Formula; Space group; Case; Functional; Remark; Result
CuCrF6; R32; -; r²SCAN+U; -; calculated direct gap E_g^dir 0.72 eV
BaMn2Si2; I4/mmm; -; r2SCAN; -; "maximum local magnetic moment 3.83 μ_B; saturation magnetic polarisation J_s 0.00 T; abs(P(E_F)) 0.0 %; energetic preference for ferromagnetism over the lowest-lying alternative ordering -155.2 meV per magnetic atom"
NaBaRhH6; F-43m; -; r2SCAN; -; magnetization M 0.0 μB/atom
RbNdBeO3; P6_3/mmc; compare: mixture; LDA; 4f levels left out; "volume V calculated within the local density approximation (LDA) 15.08 Å³ per atom; LDA-calculated formation enthalpy ΔH_f at 0 K -2.819 eV per atom"